Calculated properties

Crystal & Symmetry & Functional & e-ph coupling constant & Electronic mean free path at room temperature [nm] \\
\hline
TiTaSi4 & F222 & PBEsol & 0.205 & 19.69 \\